First-principles data

F6HgKZn (space group P-31c)
functional: r2SCAN
Hg spin moment magnitude (with SOC): 0.25 μ_B
total spin magnetization with SOC: 0.98 μB per formula unit

PaS4Sr2 (space group Pbam)
functional: r²SCAN+rVV10
Pa spin moment magnitude (with SOC): 0.84 μ_B